First-principles data

formula	space group	case	functional	remark	electron effective mass [m_e]	observed
trigonal ScAl3B2N6	P3m1	at 4 GPa	GGA-PBE	-	1.78	-
In2Al3As5	R3m	+3% biaxial strain in the (0001) plane	LDA	-	0.04	-
cerussite (PbCO3)	Pnma	-	GLLB-SC	-	0.73	-
orthorhombic Sc3TaO7	C2221	-	GGA-PBE	-	1.49	-
double perovskite Ba2CaWO6	Fm-3m	(001) biaxial strain, ε = +1.6%	GLLB-SC	-	1.21	-
orthorhombic BaHfTi2O7	Imma	-	r²SCAN+rVV10	-	0.93	-
rock-salt KCl	Fm-3m	-	PBE+SOC	-	0.45	electron mass = 0.92 m_e (rock salt, polaron mass)
ScGaAl2N4	P-42m	+0.75% shear strain between [001] and [100]	GGA-PBE	-	0.31	-
cubic KLaHf2O6	Fm-3m	at the lattice parameters of KLaTi2O6	GGA-PBEsol	doubtful	1.37	-
21R-SiC	-	(0001) biaxial strain, ε = -0.8%	vdW-DF-C09	-	0.51	unstrained SiC (α, wurtzite, P63mc): electron mass = 0.6 m_e
tetragonal WO3	P4/nmm	(100) biaxial strain, ε = -1.5%	GGA-PBEsol	doubtful	0.23	unstrained WO3 (P21/c): electron mass = 0.9 m_e (298 K, approximate value)
trigonal Zn2HgS3	P3m1	-	GGA-PBEsol	-	0.11	-
tetragonal LuYAl2O6	P4/mmm	-	GGA-PBEsol	-	0.44	-
LaLuAl2O6	R3	+0.5% biaxial strain in the (0001) plane	optB88-vdW	doubtful	1.46	-
trigonal GeC5	P3m1	ε_biax = +2.4% in the (0001) plane, all other strains zero	r²SCAN	-	0.42	-
orthorhombic MgCdSn2O6	Pmn21	(001) biaxial strain, ε = +1.5%	GGA-PBEsol	-	0.20	-
monoclinic As2S3	C2/m	-	revPBE+D3(BJ)	-	0.25	-
trigonal ordered GaTe0.5Se0.5	P3m1	-	LDA	doubtful: the gap is so narrow that the bands may be inverted	0.07	-
hexagonal GeO2	P6222	at the lattice parameters of TiO2	GGA-PBEsol	-	0.30	-
tetragonal SnZnO2	P4mm	-	mBJ	-	0.58	-
orthorhombic TlGaAlP3	Imm2	-	GGA-PBE	-	0.07	-
orthorhombic CrO3	Ama2	(001) biaxial strain, ε = -3.6%	PBE+D3(BJ)	doubtful: the k-points may have missed a band edge, or a crossing of bands	5.14	-
rhombohedral Pb2ZrSnO6	R3m	-	GGA-PBE	-	0.36	-
monoclinic Mg5ZnO6	C2/m	-	GGA-PBEsol	-	0.33	-